Computed values

With HSE06-D3(BJ)//r2SCAN+rVV10, we obtain for the reaction Si2H6(g) → SiH3* + SiH3* (dissociative adsorption; SiH3 goes to the Sb atom and SiH3 to the Si atom) at the two atoms of one dimer (bare Si and bare Sb) on hydrogen-passivated (2×1) reconstruction of the silicon (001) surface, outside the reaction site (2.36 nm² supercell) (remark: r2SCAN+rVV10 missed its lab check on barriers; other bonds change too; the surface rearranged as it relaxed) an activation barrier relative to the start of the reaction pathway of 0.79 eV, an E_TS relative to separated reactants of 0.38 eV, a reverse activation barrier E_a(rev) of 0.93 eV and a ΔE‡_overall, largest rise from any state to a subsequent one of 0.79 eV. Calculations on a lone Ru adatom on the Ni-alloyed Mo(110) surface, with Ni in 25% of top-layer sites with transition-state theory on RPBE with r2SCAN+rVV10's prefactor (remark: not checked against measurements; the added element's arrangement is assumed; the prefactor is assumed, and may be tenfold off) yield an exchange rate per path with a surface atom at 25 °C of 5.8e-06 s⁻¹, an exchange rate per path with a surface atom at 100 °C of 0.020 s⁻¹, an exchange rate per path with a surface atom at 250 °C of 220 s⁻¹ and an exchange rate per path with a surface atom at 400 °C of 37000 s⁻¹. With ωB97M-V//ωB97X-D3(BJ), we obtain for the gas-phase dissociative electron attachment e⁻ + Ti(NCO)(OMe)3 → Ti(NCO)(OMe)2⁻ + OCH3 (remark: not checked against measurements; a ground state's spin is unsure) a thermochemical onset at 0 K of 3.13 eV. Calculations on the gas-phase dissociation In(NMe2)3 → In(NMe2)2 + NMe2 with B2GP-PLYP-D3(BJ)//ωB97X-D3(BJ) (remark: not checked against measurements) yield a BDE at 0 K of 2.34 eV. Calculations on MnP-type PdSi (Pnma) (averaged over orientations, single crystal with fully diffuse surfaces) with r2SCAN + a Boltzmann size-effect model (remark: not checked against measurements; its bulk resistivity comes from a calculation that missed its lab check) yield a 295 K resistivity of a square nanowire, 5 nm × 5 nm cross-section of 43.5 uOhm cm, a 295 K resistivity of a square nanowire, 10 nm × 10 nm cross-section of 29.1 uOhm cm, a 295 K resistivity of a square nanowire, 20 nm × 20 nm cross-section of 21.8 uOhm cm and a 295 K resistivity of a square nanowire, 50 nm × 50 nm cross-section of 17.7 uOhm cm. With RPBE//rev-vdW-DF2, we obtain for BBB adsorbed on Al/Ir-terminated IrAl(110) (remark: the same calculation in rev-vdW-DF2 missed its lab check) a formation energy w.r.t. BH3(g) + H2(g) of -1.76 eV. Calculations on a F dopant on a Sb site in aluminum antimonide (AlSb) (Δμ_i = 0 for all elements, relative to the elemental phases) with HSE06 hybrid DFT (remark: not checked against measurements) yield a formation energy for E_F in the middle of the band gap of -1.28 eV, a most stable charge state with the Fermi level at midgap of 0.00 e, an energy of formation for net charge +2 with the electron chemical potential at the VBM of -2.08 eV, an energy of formation for net charge 0 with the electron chemical potential at the VBM of -1.28 eV and an energy of formation for net charge -2 with the electron chemical potential at the VBM of 0.87 eV. With r2SCAN meta-GGA, we obtain for a Zn atom (bonded to 4 O; to 5 O without the defect; 2.65 Å from the defect) at an O vacancy holding one H (charge +1; as H on metal; the missing O was bonded to 1 Ga and 3 Zn; nearest metals Ga at 1.9 Å, Zn at 2.1 Å, Zn at 2.7 Å, Zn at 3.3 Å and Zn at 3.4 Å) in a-InGaZnO4 (low density, 5.53 g/cc) (remark: not checked against measurements; a learned potential made the glass; without the cell's charged background, about 0.2 eV higher per unit of positive charge; with the core hole its sign may differ) a ΔE_B(Zn 1s, initial state) with respect to the pristine-film Zn average of 0.34 eV and a change in the atom's initial-state Zn 1s binding energy on introducing the defect of 0.20 eV. With r2SCAN+rVV10, we obtain for MgCp2 adsorbed on Ru(0001), with a full layer of H in fcc hollows (molecular adsorption, coverage 0.99 nm⁻²) a d_min(C_ads···Ru_surf), nonbonded of 3.60 angstrom. Calculations on an ordered monolayer of the carboxylic acid C12H22O2 (R-COOH → RCOO* + H*, R = undec-10-enyl, H* on a surface anion) on bare (0001) surface of α-Al2O3 (molecules packed at 5.11 per nm², 1 to a cell) with BEEF-vdW on rev-vdW-DF2 geometries (remark: this kind of calculation missed its lab check; such changes were mostly too negative) yield a coating-induced work function change Δφ from the vacuum level shift under flat-band conditions of 0.09 eV. Calculations on an O self-interstitial in low quartz (silica) (N↑ − N↓ equivalent to 1 μB at q = -1 and 0 μB at q = -2, higher-lying local minimum at q = -2) with HSE06 hybrid DFT (remark: such energies were too low in their lab check) yield a vertical luminescence energy for conduction-band electron capture, initial defect charge -1 of 0.88 eV, an optical ionization energy (vertical) for electron detrapping from charge -2 of 4.94 eV, a vertical PL energy, valence band hole captured by the defect at q = -2 of 2.88 eV and a vertical valence-band-to-defect transition energy, initial charge -1 of 6.94 eV. With RPBE on rescaled PBEsol geometries, we obtain for an open-type step running in the [11-2] direction on the (111) facet with nitrogen termination of titanium nitride (TiN) (No. 225) (unreconstructed one-layer steps separated by 4.5 Å terraces on vicinal (153), minimum-energy edge termination in PBEsol with chemical potentials halfway between their limits, edge atom with fewest neighbors is N with 3, 1 fewer N per repeat length than bulk and terraces account for) (remark: the same calculation in r2SCAN+rVV10 missed its lab check; the unreconstructed terrace may be unstable against steps) a formation energy per step period at the center of the chemical potential range bounded by the pure elements of -992 meV, a step line energy at the midpoint of the chemical potential range bounded by the pure elements of -189.2 meV/Å, a step energy per repeat unit under Ti-rich conditions (Δμ_Ti = 0 relative to elemental Ti) of -2526 meV and a step energy per repeat unit under N-rich conditions (Δμ_N = 0 relative to elemental N) of 542 meV.